First-principles data

Task: estimate the r2SCAN result for an O atom (bonded to 1 In and 2 Ga; 3.03 Å from the defect) at an O vacancy holding one H (charge +1; as H on metal; the missing O was bonded to 3 In and 1 Ga; nearest metals In at 1.9 Å, In at 2.5 Å, In at 2.6 Å, Ga at 2.7 Å and Zn at 3.0 Å) in amorphous oxide with a metal composition of In:Ga:Zn = 1:2:1 (remark: such values missed their lab check; a learned potential made the glass; includes a lasting rearrangement of the glass).
Answer: nuclear quadrupole coupling constant C_Q of ¹⁷O 5.55 MHz and quadrupole asymmetry parameter η 0.24

Q: What does r2SCAN give for an O atom (bonded to 1 In and 2 Ga; to 1 In and 3 Ga without the defect; 2.89 Å from the defect) at interstitial H (charge +1; as a hydroxyl; nearest metals Zn at 2.5 Å, Ga at 2.7 Å, In at 2.8 Å, Zn at 2.9 Å and Zn at 3.0 Å) in reduced-density amorphous InGaZnO4 (ρ = 5.53 g cm⁻³) (remark: such values missed their lab check; a learned potential made the glass)?
A: The nuclear quadrupole coupling constant C_Q of ¹⁷O is 4.10 MHz and the quadrupole asymmetry parameter η is 0.59.